First-principles data

formula  symmetry  case  theory  remark  defect formation enthalpy ΔH_f [eV]
Mg₂CdZn₅O₈ (magnesium cadmium zinc oxide)  P3m1, no. 156  neutral V_Zn (site 1 of 5), 64 atoms per supercell, pure elements as reference  r2SCAN-L  doubtful: it includes the strain energy of another functional's geometry  5.79